Crystal  Space group  Functional  Result  expt.
BeTlRbBr4  P21/m  r2SCAN+rVV10  first-neighbor distance r(Be–Br) 2.18 angstrom; first-neighbor distance r(Rb–Br) 3.32 angstrom; first-neighbor distance r(Tl–Br) 3.33 angstrom  -
Y2La3Se6  R-3m  r2SCAN+rVV10  5d-projected electron count per La site in the occupied bands 2.1; 4f-projected electron count per La site in the occupied bands 0.2; occupied La 4f band center relative to the Fermi level -2.40 eV; 4d-projected electron count per Y site in the occupied bands 1.8; 4p-projected electron count per Se site in the occupied bands 4.5; occupied Se 4p band center relative to the Fermi level -3.93 eV  -
Y2ScHf3N6  C2/m  DFT-r2SCAN  first-neighbor distance r(Hf–N) 2.21 angstrom; first-neighbor distance r(Sc–N) 2.34 angstrom; first-neighbor distance r(Y–N) 2.37 angstrom  -
C4H7NO4  P21  r2SCAN+rVV10  m_e* (18° from [001]) 2.9 m_0; m_e* along b 3.0 m_0; m_n* at 18° to the bc-plane normal 10 m_0  -
FeZrSc  C2/m  DFT-r2SCAN  3d-projected electron count per Sc site in the occupied bands 1.8; occupied Sc 3d band center relative to the Fermi level -1.22 eV; 4d-projected electron count per Zr site in the occupied bands 3.2; occupied Zr 4d band center relative to the Fermi level -1.63 eV; 3d-projected electron count per Fe site in the occupied bands 6.8; occupied Fe 3d band center relative to the Fermi level -2.33 eV  -
InMg2Si  P21/m  DFT-r2SCAN  real part ε_1 of the complex permittivity for 633 nm light 4.3; imaginary part of the dielectric function at 633 nm 33  -
Co2RbSbBr8  R-3  DFT-HSE06  largest sphere-integrated Co moment magnitude 2.58 μ_B  -
In2Ca3As4  Pnnm  r2SCAN+rVV10  shear modulus G 33.5 GPa; Young's modulus (Y) 82.5 GPa; Poisson's coefficient ν 0.23; crystal density 4.70 g/cm³; bulk modulus B 49.7 GPa; A_U 0.36  In2Ca3As4 (orthorhombic): density = 4.69 g/cm³ (calculated from X-ray cell)
C9H9N3O6RbS2V  P-1  r2SCAN+rVV10  dE_g/dP -70.5 meV/GPa; calculated ∂E_g/∂(ln V) 1.15 eV; calculated direct band gap deformation potential ∂E_g,dir/∂ln V 1.05 eV; bulk modulus B 16.3 GPa  -
AgRh5Y2Ge2  P4/mbm  DFT-r2SCAN  Bader volume averaged over Y sites 14.2 Å3; Bader volume averaged over Rh sites 19.2 Å3; Bader volume averaged over Ag sites 17.8 Å3; Bader volume averaged over Ge sites 13.4 Å3  -
GdFr2F6  P-62m  DFT-r2SCAN  total magnetic moment per atom 0.89 μB per atom  -
FeMgGe4  I4/mcm  DFT-r2SCAN  ρ × λ (worst axis) 89.7 ×10⁻¹⁶ Ω m²  -